{"formula": "amorphous In-Ga mixed oxide with a molar In-to-Ga ratio of 1:1", "case": "Ga atom (bonded to 4 O; to 5 O without the defect; 2.51 Å from the defect) at an O vacancy (charge +2; the missing O was bonded to 2 In and 1 Ga; nearest metals Ga at 2.5 Å, In at 2.5 Å, In at 2.6 Å, Ga at 2.7 Å and In at 3.4 Å)", "xc": "LAK on r2SCAN geometries", "remark": "such values missed their lab check; a learned potential made the glass", "⁷¹Ga NMR quadrupolar coupling parameter C_Q [MHz]": 16.4}
{"formula": "InGaZnO4 (amorphous, quench rate = 270 K/ps)", "case": "Zn atom (bonded to 5 O at 1.93 to 2.27 Å), melt-quench model no. 4, without defects", "xc": "LAK on r2SCAN geometries", "remark": "such values missed their lab check; a learned potential made the glass", "⁶⁷Zn quadrupolar coupling constant C_Q [MHz]": 24.3}
{"formula": "amorphous In-Ga mixed oxide with a molar In-to-Ga ratio of 2:1", "case": "O atom (bonded to 2 In and 1 Ga; 3.45 Å from the defect) at interstitial H (charge -1; as a hydroxyl; nearest metals Ga at 2.3 Å, In at 2.6 Å, Ga at 2.7 Å, In at 3.0 Å and Ga at 3.5 Å)", "xc": "HSE06 on r2SCAN geometries", "remark": "such values missed their lab check; a learned potential made the glass; it may ionize in a larger cell; metals trap two of the electrons, and in HSE06 such forms are almost never as stable as charge +1; includes a lasting rearrangement of the glass", "¹⁷O quadrupole coupling C_Q (eQV_zz/h) [MHz]": -4.35}
{"formula": "gas-phase reaction GaMe2(NEtMe) → GaMe2(NHMe) + C2H4", "xc": "transition-state theory on ωB97M-V//PBE0-D3(BJ)", "remark": "not checked against measurements", "lg(k∞/s⁻¹) at T = 200 °C": -18.2, "lg(k∞/s⁻¹) at T = 300 °C": -12.6, "lg(k∞/s⁻¹) at T = 400 °C": -8.7}
{"formula": "beta-N4Si3", "sg": "P6_3/m", "case": "Vac_{N}–Ge_{Si} complex, charge 0, spin 1/2, on the N site with 3 Si at a mean 1.73 Å, about Cs symmetry, nucleus: Ge with 3 N at 1.90 to 1.95 Å, part of the defect, 2.71 Å from the atom with the most spin", "xc": "PBEsol on HSE06 geometries", "nuclear quadrupole coupling constant CQ of ⁷³Ge [MHz]": 27.2, "integrated spin magnetization in the atom's Voronoi volume [electrons]": 0.105}
{"formula": "Hf2Ni2Sn", "sg": "P4/mbm", "xc": "RPBE", "remark": "not checked against measurements; the phonons aren't converged; the lattice has imaginary phonons at 295 K in one or more functionals", "resistivity–mean free path product for transport along a, constant-λ approximation [×10⁻¹⁶ Ω m²]": 37.6, "ρλ along the c axis at constant λ [×10⁻¹⁶ Ω m²]": 8.38, "direction-averaged ρ₀λ product (constant mean free path approximation) [×10⁻¹⁶ Ω m²]": 17.4}
{"formula": "amorphous In-Zn mixed oxide with a molar In-to-Zn ratio of 1:1", "case": "O atom (bonded to 2 In and 1 Zn at 1.95 to 2.11 Å), melt-quench model no. 1, without defects", "xc": "LAK on r2SCAN geometries", "remark": "such values missed their lab check; a learned potential made the glass", "¹⁷O quadrupole coupling C_Q (eQV_zz/h) [MHz]": 3.15}
{"formula": "alpha-quartz SiO2", "sg": "P3221", "case": "interstitial Fe, charge +1, spin 3/2, about C2 symmetry, nucleus: Si with 4 O at 1.60 to 1.65 Å, 2.94 Å from the atom with the most spin, mean of 2 alike", "xc": "HSE06", "integrated spin magnetization in the atom's Voronoi volume [electrons]": -0.003}
{"formula": "O interstitial in a TiN(001)/amorphous SiO2/TiN(001) stack with 1.7 additional O per nm²", "case": "d = 1.8 Å from the electrode's outermost plane, interface 2, 8.6×10¹³ cm^-2", "xc": "HSE06", "remark": "one site in one model; only its sign was checked against measurements", "shift in electron barrier height (positive if the EWF increases) [eV]": 0.13}
{"formula": "rutile-structured TiO2", "case": "(111) film strained 25% of the way to the lattice of SnO2, space group C2, the ideal rutile cell's axes a ≤ b", "xc": "r2SCAN+rVV10", "remark": "not checked against measurements; its symmetry isn't settled", "lattice constant a [angstrom]": 4.619, "b [angstrom]": 4.619, "lattice constant c [angstrom]": 2.953, "volume per formula unit [Å³]": 31.49, "largest cell-angle deviation Δθ_max from 90° [°]": 0.9}
{"formula": "clean α-Al2O3(0001) slab", "case": "C atom (in CH3; bonded to 3 H, and to Al of the surface) of reacted SiMe3F (split into C2H6FSi (on Al and O) and CH3 (on Al)), at a coverage of 0.73/nm²", "xc": "PBEsol ΔSCF on r2SCAN+rVV10 geometries", "remark": "its lab check passed, but had no case like this; other products may be lower", "EB(C 1s) (adsorbate-free surface E_vac = 0, calibrated to one experimental line) [eV]": 288.34}
{"formula": "Si(100)-(2×1) passivated with one Cl per dimer atom (two per dimer)", "case": "etch step (*O)2(*SiCl)SiCl + HCl(g) → (*O)2SiCl2 + *SiHCl (HCl breaking the Si-Si dimer bond; O inserted in two of its back bonds), A = 1.18 nm² per surface cell", "xc": "transition-state theory on ωB97M-V//r2SCAN+rVV10 with a CCSD(T) cluster correction", "remark": "r2SCAN+rVV10 missed its lab check on barriers", "log10 of the rate in s⁻¹ at which a free site reacts over the barrier with the gas at 1 Torr, 25 °C": -29.8, "log10 of the rate in s⁻¹ at which a free site reacts over the barrier with the gas at 1 Torr, 250 °C": -15.8, "log10 of the rate in s⁻¹ at which a free site reacts over the barrier with the gas at 1 Torr, 600 °C": -8.2, "log10(k/s⁻¹) from the adsorbed state at 25 °C": -22.9}
{"formula": "gas-phase dissociative electron attachment e⁻ + RhCp(chd) → RhCp⁻ + chd", "case": "chd: 1,3-cyclohexadiene", "xc": "ωB97M-V//ωB97X-D3(BJ)", "remark": "not checked against measurements", "0 K thermochemical threshold energy [eV]": 2.61}
{"formula": "cleavage of the silicon–chlorine bond by aqueous F⁻ on a halogen-etched silicon surface modeled as a Si(SiH3)3–Cl cluster", "case": "associative attack at 1 molar etchant, with 4 more water molecules included explicitly", "xc": "PBE0-D3(BJ)/SMD//B3LYP-D4", "remark": "this method missed its lab check; rough, as its top isn't a saddle", "Gibbs free energy barrier at 25 °C (largest rise from the reactants or any preceding minimum) [kJ/mol]": 42.5, "base-10 logarithm of the per-bond Eyring rate in s⁻¹ at 25 °C and an etchant concentration of 1 mol L⁻¹": 5.3}
{"formula": "polar o-Hf0.5Zr0.5O2 with 6.25% of the cations replaced by La and 1.56% of the O sites left vacant as compensation", "case": "(111) film, -2% biaxial strain, one Hf15Zr15La2O63 SQS, lowest-barrier unconstrained switching path found, 32 f.u.", "xc": "HSE06 on r2SCAN+rVV10 geometries", "calculated Eg (at the transition state) [eV]": 5.3}
{"formula": "gas-phase reaction Fe(iPr-amd)2 + NH3 → Fe(NH2)(iPr-amd) + HiPr-amd", "case": "iPr-amd: N,N'-diisopropylacetamidinato", "xc": "transition-state theory on PBE0-D3(BJ)", "remark": "not checked against measurements; the saddle lies below the separated products; the reactants first form a complex; the barrier from the reactants' complex may be much higher", "log10(k′/s⁻¹), with k′ the pseudo-first-order rate constant at 100 Pa co-reactant and 200 °C": 1.1, "log10(k′/s⁻¹), with k′ the pseudo-first-order rate constant at 100 Pa co-reactant and 300 °C": 2.8, "log10(k′/s⁻¹), with k′ the pseudo-first-order rate constant at 100 Pa co-reactant and 400 °C": 3.4}
{"formula": "monoclinic ZrO2(-111), hydroxylated (4.5 bridging OH per nm²)", "case": "aniline adsorbed, at a gas pressure of 10 Pa, in a 1.33 nm² simulation cell", "xc": "transition-state theory on HSE06-D3(BJ)//r2SCAN+rVV10", "remark": "not checked against measurements; includes a rearrangement of the surface", "log10(equilibrium coverage) of the molecularly adsorbed species at 250 °C, as a fraction of sites and with reactions neglected": 0.0}
{"formula": "the Σ21 (111) twist grain boundary in rock-salt TiN", "xc": "r2SCAN", "remark": "not checked against measurements", "work of separation from the relaxed surface energies of the pristine crystal [J/m²]": 5.34, "work of separation of the perfect crystal along the grain boundary planes [J/m²]": 7.13}
{"formula": "gas-phase electron–SiF2Cl2 collision process yielding the SiF2Cl⁺ fragment ion, a neutral Cl atom and 2 free electrons", "xc": "CCSD(T)//ωB97X-D3(BJ)", "remark": "not checked against measurements", "0 K thermochemical threshold energy [eV]": 13.46}
{"formula": "Al7N8Sc", "sg": "Cm", "case": "Ru_{i}, ordered compound, μi set to the pure elements", "xc": "HSE06", "remark": "a lower state may be missing; not converged with the cell's size; a hybrid suits this metal reservoir poorly; not checked against measurements", "formation energy at the VBM for charge state -1 [eV]": 10.62, "formation energy at the VBM for charge state -2 [eV]": 15.05}
{"formula": "surface dissociation step CNH* + * → CN* + H* on Co/Si-terminated CoSi2(110)", "xc": "RPBE//rev-vdW-DF2", "activation energy from the adsorbed reactant [eV]": 1.00}
{"formula": "4H-SiC", "sg": "P63mc", "case": "interstitial H next to interstitial N, in its lowest form at each charge", "xc": "HSE06", "remark": "not checked against measurements", "lowest eigenvalue of the elastic dipole tensor in charge state 0 (positive for lattice expansion) [eV]": 9.3, "intermediate principal elastic dipole component, charge 0 (sign convention: positive = expansive) [eV]": 10.4, "maximum eigenvalue of the elastic dipole tensor Pij for q = 0 (positive = expansive) [eV]": 34.6}
{"formula": "SnO2:Cl (P42/mnm, 2.08% of the O sublattice, [Cl] = 1.1×10²¹ cm⁻³)", "case": "periodic impurities in the neutral charge state, lattice vectors from r2SCAN before doping, defect point group C2v, SOC off", "xc": "HSE06 on r2SCAN geometries", "remark": "this method missed its lab check; another form is close in energy, and other methods may prefer it", "Fermi energy EF above the valence-band maximum (VBM) [eV]": 4.069, "blue shift of the absorption edge [eV]": 1.434, "electron Drude effective mass [m_e]": 0.378, "unscreened plasma frequency [eV]": 2.05}
{"formula": "amorphous HfO2 with 6.7 OH/nm²", "case": "reaction [C5H7O2]* + HfCp2Me2 → Me* + [C5H7O2]Hf(C5H5)2Me* (HfCp2Me2 = bis(cyclopentadienyl)dimethylhafnium) at a full inhibitor layer of acetylacetone (enol) (bound by Hacac + OH* → C5H7O2* + H2O; 3.3 per nm²), slab cell with a surface area of 1.19 nm²", "xc": "r2SCAN+rVV10", "remark": "not checked against measurements; a higher saddle may lie on the way; an unconfirmed saddle; one patch of a glass that a learned potential made", "ETS relative to the separated reactants [eV]": 1.20, "activation barrier from the adsorbed state [eV]": 1.84}
{"formula": "GaN", "sg": "P6_3mc", "case": "slip by 1/3[-12-10] on the (10-10) plane, glide-plane interlayer distance 1.82 Å, biaxially stretched by 2% parallel to the slip plane", "xc": "r2SCAN", "magnitude of the slip vector [angstrom]": 3.247}
{"formula": "layer of adsorbed N(CH3)3 on aluminum-terminated RuAl (100)", "case": "lateral cell area: 1.07 nm²", "xc": "rev-vdW-DF2", "work function Φ at 0.9 nm⁻² [eV]": 2.51, "q_Bader per adsorbate (average, 0.9 nm⁻²) [e]": -0.15, "work function Φ at 1.9 nm⁻² [eV]": 1.98, "q_Bader per adsorbate (average, 1.9 nm⁻²) [e]": -0.18, "work function Φ at 2.8 nm⁻² [eV]": 1.77, "q_Bader per adsorbate (average, 2.8 nm⁻²) [e]": -0.20}
{"formula": "gas-phase reaction Nb(CH3)3Cl2 → Nb(CH3)Cl2 + C2H6", "xc": "optB88-vdW//PBE0-D3(BJ)", "remark": "not checked against measurements", "ΔH_rxn at 298 K [kJ/mol]": 112.8}
{"formula": "the gas-phase reaction MoBr3 → MoBr2 + Br", "xc": "a collision-limit estimate on CCSD(T)//PBE0-D3(BJ)", "remark": "not checked against measurements", "log10(k∞,max/s⁻¹) at 200 °C": -18.3, "log10(k∞,max/s⁻¹) at 300 °C": -12.1, "log10(k∞,max/s⁻¹) at 400 °C": -7.8}
{"formula": "MoO2(HBr)(NH)Br/β-Mo2N(001) (mixed Mo/N termination)", "xc": "rev-vdW-DF2", "remark": "some starts fell apart, so it may be short-lived", "Bader net charge Q_ads [e]": -1.69, "work function change upon adsorption at one adsorbate per 1.08 nm² [eV]": 0.42, "maximum harmonic vibrational wavenumber of the adsorbate [cm⁻¹]": 3381}
{"formula": "fragmentation of surface-bound SiCl2SiCl3 into SiCl3 and SiCl2 adsorbates on ZrSi2(021) (Si as the terminating layer, unit cell edges c < a < b)", "xc": "RPBE//rev-vdW-DF2", "remark": "not checked against measurements", "ΔE_rxn (species adsorbed separately) [eV]": -0.86}
{"formula": "pair of neutral Sr and Sb atoms in vacuum", "case": "lowest-energy spin-unrestricted solution found", "xc": "scalar-relativistic LDA", "remark": "unlike r2SCAN's", "2M_S at R = 0.3 Å": 3}
{"formula": "reactant complex of the gas-phase ligand exchange Si(CH3)3(N(CH3)2) + AlH3 → SiH(CH3)2(N(CH3)2) + AlH2(CH3)", "case": "singlet state", "xc": "PBE0-D3(BJ)//ωB97X-D3(BJ)", "remark": "not checked against measurements", "enthalpy at 298 K with respect to the infinitely separated reactants [kJ/mol]": -126.2}